crystal  case  theory  remark  E⊥ of the departing fragment at 11.8 fs [eV]  E⊥ of the departing fragment at 22.3 fs [eV]  E⊥ of the departing fragment at 35.8 fs [eV]  E⊥ of the departing fragment at 49.3 fs [eV]  E⊥ of the departing fragment at 65.8 fs [eV]  E⊥ of the departing fragment at 85.3 fs [eV]
hydroxylated monoclinic HfO2(001), with 7.6 bridging OH per nm², then modified (OH replaced by F: 5.7 per nm²)  recoil ejection of Hf from the surface, kick along the outward normal to the Hf atom, which has 4 Hf-O and 2 Hf-F bonds to the surface and lies 1.16 Å below the highest atom, 1.06 nm² cell at 0 K, one trajectory after a recoil of 21.52 eV, the departing fragment being the kicked atoms with any ligands that hung on them, less any that have broken away  r²SCAN molecular dynamics  may be off, as the trajectory didn't conserve energy well  18.91  15.99  12.91  10.43  7.53  4.13